An H atom (neighbours Ga at 1.52 Å (which has 3 O); nearest O at 2.46 and 2.69 Å) at an O vacancy holding two H (charge 0; as two H on metals; the missing O was bonded to 2 In and 1 Ga; nearest metals Ga at 1.8 Å, In at 2.3 Å, Zn at 2.8 Å, In at 2.9 Å and Zn at 3.5 Å) in amorphous InGaZnO4 (cooled at 270 K/ps) was studied in r2SCAN (remark: such values missed their lab check, which had only other elements; a learned potential made the glass; includes a lasting rearrangement of the glass), where its C_Q (e²qQ/h) of ²H equals 0.086 MHz and its asymmetry parameter η of the electric field gradient tensor equals 0.06.